Simulation summary

At the r2SCAN+rVV10 level, AuGaSn (space group No. 198) shows a solar absorptance α$_s$ (flat surface) of 21 %, a plasmonic figure of merit −ε′/ε″ at 633 nm of 0.81, a power reflection coefficient at 633 nm of 74 %, a visible light transmission (VLT) at 10 nm film thickness of 17 %, a 633 nm reflectivity contrast between light polarizations of 0 points and a mean imaginary relative permittivity ε″ due to interband transitions in the 800–2500 nm range of 54.4. At the r2SCAN level, Zr$_2$TiGeO$_8$ (space group No. 65) shows an atomic volume of 11 A^3/atom.